Simulation summary

the reaction CCN* → C2* + N* on Si-terminated MnP-type RhSi(011) (axes b < a < c)
functional: harmonic transition-state theory on RPBE//rev-vdW-DF2
log10 of the forward rate coefficient in s⁻¹ at 200 °C: -14.4
log10 of the forward rate coefficient in s⁻¹ at 300 °C: -9.6
log10 of the forward rate coefficient in s⁻¹ at 400 °C: -6.3
log₁₀(k_−1/s⁻¹), reverse step, per site with θ = 1 for each reacting adsorbate, T = 300 °C: 1.3

H interstitial defect in amorphous InGaZnO₄, cooling rate = 270 K/ps, site-averaged
functional: HSE06 (relaxed in HSE06)
remark: a learned potential made the glass; not checked against measurements
smallest single-jump barrier for the proton to move to another O, charge +1: 0.70 eV